Calculations on dissociative electron attachment to gas-phase SbO yielding O⁻ and Sb with B2GP-PLYP-D3(BJ)//ωB97X-D3(BJ) (remark: not checked against measurements) yield a minimum energy thermochemically required for the reaction at 0 K of 2.88 eV.
Calculations on the gas-phase dissociative electron attachment e⁻ + MoCl4(OtBu) → MoCl3(OtBu)⁻ + Cl with B2GP-PLYP-D3(BJ)//ωB97X-D3(BJ) (remark: not checked against measurements) yield a minimum energy thermochemically required for the reaction at 0 K of 0.48 eV.
With r²SCAN-D4//ωB97X-D3(BJ), we obtain for the process Mo(O)H2(g) + e⁻ → MoH2⁺(g, rearranged) + O(g) + 2e⁻ (remark: not checked against measurements) a minimum energy thermochemically required for the reaction at 0 K of 13.77 eV.
Calculations on the gas-phase dissociative ionization e⁻ + Ta(NtBu)F → Ta(NtBu)⁺ + F + 2 e⁻ with B2GP-PLYP-D3(BJ)//ωB97X-D3(BJ) (remark: not checked against measurements; a ground state's spin is unsure) yield a minimum energy thermochemically required for the reaction at 0 K of 12.84 eV.
Calculations on the gas-phase EI fragmentation AsF2Br + e⁻ → [AsF2]⁺ + Br + 2e⁻ with ωB97M-V//ωB97X-D3(BJ) (remark: not checked against measurements) yield a minimum energy thermochemically required for the reaction at 0 K of 11.79 eV.
With ωB97M-V//ωB97X-D3(BJ), we obtain for the gas-phase dissociative ionization e⁻ + W(NtBu)(NMe2)2 → W(NMe2)2 + NtBu⁺ (rearranged) + 2 e⁻ (remark: not checked against measurements; a ground state's spin is unsure) a minimum energy thermochemically required for the reaction at 0 K of 11.67 eV.
Calculations on the gas-phase dissociative ionization e⁻ + InCl(OEt) → InCl + OEt⁺ (rearranged) + 2 e⁻ with CCSD(T)//ωB97X-D3(BJ) (remark: not checked against measurements) yield a minimum energy thermochemically required for the reaction at 0 K of 7.37 eV.
With PBE0-D3(BJ)//ωB97X-D3(BJ), we obtain for the gas-phase dissociative ionization e⁻ + GaMe3(NCMe) → GaMe2(NCMe) + CH3⁺ + 2 e⁻ (NCMe: acetonitrile) (remark: not checked against measurements) a minimum energy thermochemically required for the reaction at 0 K of 13.17 eV.
Calculations on the gas-phase dissociative electron attachment e⁻ + isoprene → CH2CHC(CH2)2 + H⁻ (parent molecule: 2-methyl-1,3-butadiene) with ωB97M-V//ωB97X-D3(BJ) (remark: not checked against measurements) yield a minimum energy thermochemically required for the reaction at 0 K of 3.05 eV.
With PBE0-D3(BJ)//ωB97X-D3(BJ), we obtain for the gas-phase ion-pair formation e⁻ + InH2(SMe) → InH2⁺ + SMe⁻ + e⁻ (remark: not checked against measurements) a minimum energy thermochemically required for the reaction at 0 K of 8.06 eV.
With r²SCAN-D4//ωB97X-D3(BJ), we obtain for the gas-phase ion-pair formation e⁻ + Ir(MeCp)(CO)2 → Ir(MeCp)(CO)⁻ + CO⁺ + e⁻ (remark: not checked against measurements) a minimum energy thermochemically required for the reaction at 0 K of 15.37 eV.
Calculations on the reaction GaHI(g) + e⁻ → GaI(g) + H⁻(g) with r²SCAN-D4//ωB97X-D3(BJ) (remark: not checked against measurements) yield a minimum energy thermochemically required for the reaction at 0 K of 0.54 eV.